Computed values

| crystal | case | theory | remark | shortest non-bonded adsorbate F to surface Ti distance [Å] | largest Δd(C-F) on adsorption [Å] | largest Δd(C-H) on adsorption [Å] |
|---|---|---|---|---|---|---|
| CHF3 adsorbed on fluorinated rutile TiO2(110), with 5.2 terminal F and 5.2 bridging F per nm² | coverage 0.87 per nm², intact | r2SCAN+rVV10 | the surface is metastable, as it has a lower form | 3.62 | 0.006 | -0.002 |